* Sr3In2Ga2 [C2/m]: r2SCAN Sr 4d partial density of states at the Fermi level per eV per Sr atom 0.32, In 5s partial density of states at the Fermi level per eV per In atom 0.025, In 5p partial density of states at the Fermi level per eV per In atom 0.46, Ga 4s partial density of states at the Fermi level per eV per Ga atom 0.009, Ga 4p partial density of states at the Fermi level per eV per Ga atom 0.23
* C2H6ClN3OS [P21/c]: r2SCAN+rVV10 electron effective mass at 13° from c* 4.1 m_0, electron mass parallel to the b-axis 5.0 m_0, me* at 13° from a 12 m_0
* RbClF6 [R-3]: HSE06 calculated minimum direct band gap 4.63 eV, calculated Eg (with SOC) 4.57 eV
* Cl6CsFeMn [P312]: r2SCAN+U+rVV10 magnetic moment at the Mn site 4.47 μ_B, magnetic moment at the Fe site -4.07 μ_B, magnetic moment at the Cl site -0.08 μ_B
* PdRhSr4 [C2/c]: r2SCAN mean atoms-in-molecules (AIM) basin volume for Sr 26.6 Å^3, mean atoms-in-molecules (AIM) basin volume for Rh 40.9 Å^3, mean atoms-in-molecules (AIM) basin volume for Pd 51.8 Å^3
* F6InLiMn [P42nm]: r2SCAN+U opposite-spin valence band edge below the VBM 2.94 eV, energy of the other spin channel's band edge above the conduction band minimum 0.31 eV
* Cs6H5Br [C2/m]: r2SCAN+rVV10 energy offset between the first and second valence bands 0.08 eV
* CeK3Se6Y2 [C2/m]: r2SCAN+rVV10 electric field gradient Vzz at Y 1.12 ×10²¹ V/m², yttrium electric field gradient (EFG) asymmetry parameter 0.01
* Co3Ni2 [P4/mmm]: r2SCAN Co–Co nearest-neighbor distance 2.45 Å, Ni–Ni nearest-neighbor distance 2.45 Å
* Nb6PtSb [Pm-3]: r2SCAN colour parameter L* 84, CIELAB a* 2, b* (CIELAB color) 2, chroma in the CIE L*a*b* colour space 3
* HfIn3Rh4 [I4/mmm]: r2SCAN ratio of absorption cross-section to particle volume for a small sphere suspended in water at wavelengths of 400 to 700 nm 13 μm²/μm³, ratio of absorption cross-section to particle volume for a small sphere suspended in water at wavelengths of 700 to 1350 nm 5.3 μm²/μm³
* RhRuZnZr [Pmmm], Mössbauer signal from 99Ru nuclei: r2SCAN Ru isomer shift δ (vs. Ru metal) -0.35 mm/s, Ru Mössbauer quadrupole coupling constant e²qQ -0.69 mm/s, electric field gradient Vzz at Ru -8.87 ×10²¹ V/m², ruthenium electric field gradient (EFG) asymmetry parameter 0.15